DD-PBE0 on HSE06 geometries run on wurtzite AlN (space group P63mc), Hf on Al's site next to O on N's site, charge -1, spin 1/2, about Cs symmetry, nucleus: N with 4 Al at 1.87 to 1.94 Å, 4.12 Å from the atom with the most spin, mean of 2 alike finished: isotropic ¹⁴N hyperfine coupling a = 6.21 MHz, axial ¹⁴N hyperfine coupling b (A∥ = a + 2b) = 0.81 MHz, quadrupole coupling eQVzz/h of ¹⁴N = -0.27 MHz, net spin on the atom (in its Voronoi cell) = 0.016 electrons